First-principles data

short-circuited Pt/o-Hf0.5Zr0.5O2/Pt heterostructure (polar Pca2_1 phase, all layers (111)-oriented), 6 cation planes thick, ordered alloy, fcc Pt strained to fit the film, abrupt single-domain model, polarization counted from cubic fluorite, with 1 O added for each outermost cation at its top interface, polarized toward the top interface, at the interface that the polarization points away from
functional: r2SCAN+rVV10
remark: not checked against measurements; an electrode reconstructed
interfacial Zr–Pt contact density (Zr in the film, Pt in the electrode): 8.8 per nm²
length of the shortest contact between zirconium in the film and platinum in the electrode: 3.11 Å
mean contact distance d(Zr_film–Pt_electrode): 3.33 Å